DFT-r2SCAN predicts that Mg$_2$AgGa$_3$ (Pmm2, #25) has a compression modulus of 65 GPa.
r2SCAN+rVV10 predicts that Zn$_2$TeS (P3m1, #156) has a calculated VBM–CBM gap of 0.72 eV. Experimentally, ZnS0.5Te0.5 (alloy) has a band gap of 2.36 eV.
r2SCAN+rVV10 gives YSb3S6 (P21/m) a magnetization M of 0.00 Bohr magnetons per atom.
DFT-HSE06 gives pseudobrookite-type cobalt dititanate a calculated direct gap E$_g$^dir of 3.27 eV, a theoretical density of 4.29 g/cm3 and an energy relative to competing phases of -12 meV/atom.
DFT-r2SCAN predicts that NiGeF6 (R-3) has a compression modulus of 42 GPa.
DFT-r2SCAN predicts that the (11-22) surface of Pt2Te (P63/mmc) has a γ$_{surf}$ of 0.81 J m-2.
RPBE predicts that Sc$_2$AsS (10$\bar{1}$4) (R$\bar{3}$m, #166) has a ΔE_N (RPBE) of 0.84 eV.
DFT-r2SCAN gives CaNb4O11 (P6322) a magnetization M of 0.00 Bohr magnetons per atom.
DFT-HSE06 gives As2Se2S (Pnma) a calculated direct gap E$_g$^dir of 1.19 eV.
DFT-r2SCAN predicts that Fe$_3$Co$_3$Si$_2$ (Pmmm, #47) has an elastic shear modulus of 120 GPa and an E-modulus of 306 GPa.
r2SCAN+rVV10 gives the point defect V$_\text{Ag}^{0}$ in Ag$_2$HgSiTeSe$_3$ (P1, #1) a change in total cell magnetization due to one vacancy of 0.00 Bohr magnetons.
DFT-r2SCAN predicts that TaVW (110) (P4/nmm, #129) has a γ$_{surf}$ of 2.81 J m-2.
DFT-r2SCAN predicts that the (210) surface of TiIrSi (Pnma) has a γ$_{surf}$ of 2.23 J m-2.
DFT-r2SCAN gives gallium antimonide an elastic shear modulus of 34.8 GPa and an E-modulus of 85.7 GPa. As measured, GaSb (F-43m) has a shear modulus of 35.4 GPa (zincblende, isotropic polycrystal average) and a Young's modulus of 76 GPa (sphalerite).
RPBE gives Nb$_5$Ni$_4$P$_4$ (I4/m, #87) (remark: −1.56 eV and −1.41 eV on other faces) a ΔE_N (RPBE) of -1.65 eV.
DFT-r2SCAN predicts that hafnium digermanide (131) (Cmcm, #63) has an E$_{vac}$ − E$_F$ of 4.39 eV.
DFT-r2SCAN gives Nb$_2$Pt$_3$ (015) (Immm, #71) an E$_{vac}$ − E$_F$ of 4.70 eV.
DFT-HSE06 predicts that Cs2RuO4 (Pnma) has a calculated VBM–CBM gap of 2.70 eV.
DFT-r2SCAN predicts that GaSiO3 (I41/a) has a theoretical density of 3.08 g/cm3, an energy relative to competing phases of 133 meV/atom and an E$_{coh}$ of 5.59 eV atom⁻¹.
DFT-PBEsol gives Nd$_4$Mg$_3$Co$_2$ (P2/m, #10) (compare: elements) (remark: 4f moments left out) a maximum local magnetic moment (PBEsol) of 0.00 Bohr magnetons.
DFT-r2SCAN gives Ca$_2$Pt$_3$Ga (R$\bar{3}$m, #166) a formation enthalpy of -1.05 eV atom⁻¹.
DFT-r2SCAN predicts that Gd$_3$Y$_5$O$_{12}$ (R$\bar{3}$, #148) has a theoretical density of 6.04 g/cm3, an energy relative to competing phases of 1 meV/atom and an E$_{coh}$ of 7.15 eV atom⁻¹.
DFT-r2SCAN predicts that Ce$_2$W$_2$Si$_2$C (C2/m, #12) has an elastic shear modulus of 68 GPa and an E-modulus of 172 GPa.
BEEF-vdW, on RPBE's structures gives lanthanum monogermanide (021) (Cmcm, #63) an O adsorption energy (BEEF-vdW) of -2.69 eV.
DFT-HSE06 predicts that Mg$_2$Ge$_2$SbP$_3$ (C2, #5) has a magnetization M of 0.00 Bohr magnetons per atom.
r2SCAN+U predicts that CuTaO3 (R-3) has a magnetization M of 0.00 Bohr magnetons per atom.
DD-r2SCANH with spin-orbit coupling gives Ag$_2$InGaS$_4$ (I$\bar{4}$, #82) a DD-r2SCANH minimum direct gap minus fundamental gap of 0.00 eV.
the study of adsorption in HSE06+D4 (starting from r2SCAN's structures) gives Rh$_6$ZnIn$_5$ (010) (Cmmm, #65) a hydrogen adsorption energy E$_{ads}$ at the HSE06-D4 level of -0.54 eV, an adsorption energy E$_{ads}$ of CO calculated using HSE06 with the D4 dispersion correction of -2.17 eV and a HSE06-D4 adsorption energy of H relative to that of CO of 1.63 eV.
the study of doping limits (r2SCAN, against HSE06's band edges) gives lithium niobate-type magnesium titanate an E$_C$ − E$_F$ at the n-type doping limit of 0.56 eV and a p-type Fermi-level pinning energy above the valence-band maximum of 2.26 eV.
the study of adsorption in HSE06+D4 (starting from r2SCAN's structures) gives Ti$_4$GaN$_2$ (130) (Cmcm, #63) a hydrogen adsorption energy E$_{ads}$ at the HSE06-D4 level of -1.34 eV, a nitrogen adsorption energy E$_{ads}$ at the HSE06-D4 level of -2.45 eV and a HSE06+D4 adsorption energy difference (H minus N) of 1.11 eV.
DFT-r2SCAN gives the (110) surface of Ir4Al13 (C2/m) (remark: perhaps lowered by a distortion) a γ$_{surf}$ of 1.35 J m-2.
DFT-r2SCAN gives Hf$_2$NiGa$_3$ (31$\bar{2}$) (Cm, #8) (spin polarisation off) a γ$_{surf}$ of 1.71 J m-2.